SrYAgTe2Se (Cmcm); r²SCAN+rVV10 (remark: without LO-TO splitting); top optical phonon 175 cm-1
Cr2V2OF6 (#227); r²SCAN+U (remark: has imaginary modes; without LO-TO splitting); top optical phonon 539 cm-1
MgZrPt2Bi2 (#122); r²SCAN (remark: without LO-TO splitting); top optical phonon 221 cm-1
CaCr2Al20 (#227); r²SCAN (remark: without LO-TO splitting); top optical phonon 417 cm-1